PBE+D3(BJ) gives SiC (P3m1) (under biaxial strain of -0.75% in the (0001) plane) a calculated direct gap Eg,dir of 2.414 eV. As measured, unstrained SiC (3C, F-43m) has a smallest direct gap of 5.8 eV (X5v-X1c critical point transition, assigned with band calculation, reflectivity).

GW (G₀W₀@PBE) gives periclase (MgO) (at a pressure of 6 GPa) a calculated direct gap Eg,dir of 7.650 eV. Experimentally, MgO (rock-salt, Fm-3m) at ambient pressure has a band gap of 7.8 eV (approximate).

r²SCAN gives LiZnP (F-43m) (at 6 GPa) a calculated direct gap Eg,dir of 2.597 eV.

GW (G₀W₀@PBE) predicts that BeCdZnTe3 (P3m1) has a calculated direct gap Eg,dir of 2.122 eV.

PW91 predicts that ScInAlN3 (P3m1) has a calculated direct gap Eg,dir of 2.252 eV.

PBE0 predicts that ordered Ge0.75Si0.25 (P-4m2) (biaxially strained by +3% in the (001) plane, cell otherwise fixed) has a calculated direct gap Eg,dir of 1.347 eV.

LDA predicts that ordered In0.5Al0.5N (P3m1) has a calculated direct gap Eg,dir of 1.099 eV. Experimentally, In0.5Al0.5N (alloy, wurtzite, P63mc) has an optical gap of 2.56 eV (film, sputtered on sapphire, degenerate n-type 10^20-10^21 cm-3, Burstein-Moss shifted).

WC gives BeZnS2 (P3m1) (uniaxial strain ∥ [0001]: +3%, transverse dimensions constant) a calculated direct gap Eg,dir of 2.792 eV.